First-principles data

With r2SCAN+rVV10, we obtain for In2Sb2O5Cl2 (space group P-1) an energy above the hull (EAH) of 1 meV/atom, an atomisation energy per atom of 4.14 eV/atom, a calculated density of 5.04 g/cm3 and a formation enthalpy with spin-orbit coupling of -1.605 eV/atom.
Calculations on Ac2KO6U (space group Pnnm) with r2SCAN+U yield an energy above the hull (EAH) of 54 meV/atom and a calculated density of 7.26 g/cm3.